At the DFT (LDA) level, GeTe3S (Cm) shows a mean density of states in a window of roughly ±0.2 eV centred on E_F of 0.309 states/eV per atom. At the PBE+D3(BJ) level, HfSeS (P-3m1) shows a length of lattice vector a of 3.654 angstrom, a length of lattice vector c of 11.85 angstrom, a crystal density of 7.019 g cm⁻³ and an avg. NN distance r_NN of 2.601 angstrom. When it is measured, a = 3.694 Å (CdI2 type). According to rev-vdW-DF2, ZnPbS2 (P4mm) (at 3 GPa) has a length of lattice vector a of 4.796 angstrom, a length of lattice vector c of 3.705 angstrom, a crystal density of 6.560 g cm⁻³, an avg. NN distance r_NN of 2.556 angstrom, a smallest first-neighbour distance of lead of 3.030 angstrom and a longest Pb bond length in the first coordination shell of 3.031 angstrom. At the MACE-MPA-0 (machine-learned potential) level, CoNi4Si10 (C2/m) (+1.5% uniaxial strain along [010]) shows a ΔE vs. the undeformed cell of 1.485 meV per atom and a σ (uniaxial, tension positive) of 2.375 GPa.